Calculated properties

Calculations on Sb_Nb in Au2Nb (#191) (25% Sb-doped) with DFT-r2SCAN yield a lattice parameter along the a axis of 4.725 angstrom, a c of 2.782 angstrom, an avg. dopant–NN distance (14 neighbors) of 3.041 angstrom and a relative change in volume per atom of 3.902 %.
Calculations on SnNiSrGe2 (#107) with DFT-r2SCAN yield a lattice parameter along the a axis of 4.523 angstrom and a c of 10.22 angstrom.